Calculated properties

MnIr5 (P2/m), element: Ir by r2SCAN, with a core hole -> mean Ir 4f7/2 binding energy with a core hole 60.51 eV, range of the Ir 4f7/2 binding energies over the sites 0.22 eV